{"formula": "cubic NiPdRh₄S₈", "sg": "F4̄3m, no. 216", "xc": "DFT-r2SCAN", "remark": "doubtful: it includes the strain energy of another functional's geometry", "E_f [eV/atom]": -0.56}
{"formula": "B2 PdMg", "xc": "PET-OMAD-S (machine-learned potential)", "E_f [eV/atom]": -0.70}